clean monoclinic HfO2(-111) surface, reaction Hf* + NbCl5(g) → [1 Nb in Hf's place, with 1 Cl adsorbed]* + HfCl4(g) at a top Hf atom (originally bonded to 6 O), surface area of 1.31 nm² per cell
functional: HSE06-D3(BJ)//r2SCAN+rVV10
remark: not checked against measurements
reaction energy of the conversion: -1.21 eV

low-density amorphous InGaZnO4 (5.53 g/cm³), O atom (bonded to 1 In, 2 Ga and 1 Zn; 3.84 Å from the defect) at interstitial H (charge +1; as a hydroxyl; nearest metals In at 2.7 Å, In at 2.7 Å, Ga at 2.9 Å, In at 3.6 Å and Ga at 4.0 Å)
functional: r2SCAN
remark: such values missed their lab check; a learned potential made the glass
quadrupole coupling C_Q of ¹⁷O: -2.93 MHz
field-gradient asymmetry η: 0.45

ZrCl4 adsorbed on bare RuAl(110), coverage 1.00 per nm², intact
functional: r2SCAN+rVV10
deformation energy of the surface: 0.34 eV
deformation energy of the adsorbate: 3.34 eV
interaction energy of the deformed adsorbate and surface: -6.59 eV
nonlocal dispersion term of the adsorption energy: -0.73 eV
zero-point energy change on adsorption: 0.00 eV
highest harmonic wavenumber of the adsorbate: 288 cm-1

reaction TiBr4* + H* → TiBr3* + HBr* on Si/Ti-terminated C54-TiSi2(131) (axes a < b < c)
functional: harmonic transition-state theory on RPBE//rev-vdW-DF2
remark: probably too high; only an estimate, as no saddle converged
log10 of the forward rate constant in s⁻¹ (200 °C, per site at unit coverages): 5.2
log10 of the forward rate constant in s⁻¹ (300 °C, per site at unit coverages): 7.0
log10 of the forward rate constant in s⁻¹ (400 °C, per site at unit coverages): 8.2
log10 of the backward rate constant in s⁻¹ (300 °C, per site at unit coverages): 12.5

Si–Ge scission in SiGe by F⁻(aq) with NH4⁺(aq) (cluster model: SiH2(GeH3)-GeH3), direct reaction with 1 M pre-associated etchant without forming an adduct, 3 extra explicit solvent waters
functional: PBE0-D3(BJ)/SMD//B3LYP-D4
remark: this method missed its lab check; the change with temperature is unreliable; rough, as its top isn't a saddle; a lower path may exist; ωB97M-V's barriers for Ge and SiGe are far above those from measured etch rates
log10 of the Eyring rate per bond in s⁻¹ (80 °C, 1 mol/L of preassociated etchant): -4.0

wurtzite AlN doped with Sc (16.7% of all cation sites), with the dopants restricted to alternating c-planes, stress-free Al40Sc8N48 supercell, lowest-barrier unconstrained polarization reversal pathway found in 48 f.u.
functional: HSE06 on r2SCAN+rVV10 geometries
remark: not checked against measurements
switching barrier: 77.3 meV per formula unit

C2H2* on O-precovered Mo(110), 10.7 O nm⁻², in-plane cell area 1.12 nm²
functional: rev-vdW-DF2
remark: the layer has a lower arrangement that the search missed
shortest bond from adsorbate C to surface Mo: 2.15 Å
C-H bond length within the adsorbate: 1.10 Å
C-C bond length within the adsorbate: 1.40 Å

α-cristobalite SiO2(101) surface with 4.9 single silanol groups per nm², band of the antisymmetric deformation of CH3 bonded to O (4 modes per cell) at the reacting site after the step O-H* + SiPh(OMe)3 → O-SiPh(OMe)2* + MeOH, in-plane cell area of 1.6 nm²
functional: PBEsol
remark: not checked against measurements; the product may have lower forms; rough, from few k-points
infrared intensity (per cell, summed over both in-plane directions): 31 km/mol

amorphous In-Ga-Zn-O (In:Ga:Zn = 1:1:4), Zn atom (bonded to 4 O at 1.96 to 2.06 Å), pristine, quenched model 4
functional: r2SCAN with semicore states
remark: such values missed their lab check; a learned potential made the glass
quadrupole coupling C_Q of ⁶⁷Zn: 23.8 MHz

bcc W(110) / 3 atomic planes of Ta-terminated rock-salt TaN(111) / fcc Cu(111) junction, bottom-to-top order, 10:9:12 commensurate interface supercell (surface cells per layer), max. strain 4.1%, layer-to-layer twist of close-packed rows 0°, then 29°
functional: r2SCAN
remark: an idealized interface
interlayer spacing (between the TaN and the upper Cu): 2.23 Å
shortest N-Cu distance (between the TaN and the upper Cu): 3.54 Å
shortest Ta-Cu distance (between the TaN and the upper Cu): 2.51 Å

[MoO4]²⁻ + H4SiO4 ⇌ [MoO3(H2SiO4)]²⁻ + H2O in water, ligand, in any protonation state: silicate
functional: ωB97M-V/SMD//B3LYP-D4 with 12 explicit outer waters
remark: not checked against measurements, and ωB97M-V/SMD's mean absolute error on binding constants is 1.8 log units
log10 of the equilibrium constant at 25 °C: -4.0
standard Gibbs energy of reaction at 25 °C: 22.8 kJ/mol

gas-phase dissociative ionization e⁻ + NiCl2(OMe2) → NiCl2⁺ + Me2O + 2 e⁻
functional: B2GP-PLYP-D3(BJ)//ωB97X-D3(BJ)
remark: not checked against measurements; a ground state's spin is unsure
thermochemical threshold energy at 0 K: 12.43 eV

reaction Pb(OH)(g) + e⁻ → Pb⁺(g) + OH⁻(g) + e⁻
functional: CCSD(T)//ωB97X-D3(BJ)
remark: not checked against measurements
thermochemical threshold energy at 0 K: 8.07 eV

amorphous In-Ga-Zn-O (In:Ga:Zn = 1:3:2), O atom (of a hydroxyl; neighbours Ga at 1.97 Å (which has 4 O), Zn at 2.00 Å (4 O), Zn at 2.08 Å (4 O); H at 1.013 Å; 1.01 Å from the defect) at interstitial H (charge +1; as a hydroxyl; nearest metals Ga at 2.5 Å, Zn at 2.6 Å, Zn at 2.6 Å, Zn at 2.7 Å and Zn at 2.7 Å)
functional: HSE06 ΔSCF on r2SCAN geometries
remark: a learned potential made the glass; without the cell's charged background, about 0.2 eV higher per unit of positive charge
core-level O 1s binding-energy shift (relative to its element's mean in the defect-free film): 1.66 eV

HfF4(100), reaction Hf(CH3COO)2* + 2 F* → Hf vacancy + HfF2(CH3COO)2(g) at a top Hf atom (originally bonded to 6 F), 1.52 nm² cell
functional: rev-vdW-DF2//r2SCAN+rVV10
remark: not checked against measurements
desorption energy of the etch product: 3.85 eV

polar orthorhombic (Pca21) Hf0.5Zr0.5O2 with S on 6.25% of the anion sites, fully relaxed, single Hf16Zr16O60S4 SQS
functional: r2SCAN+rVV10
remark: not checked against measurements
lattice constant a: 5.326 Å
lattice constant b: 5.085 Å
lattice constant c: 5.106 Å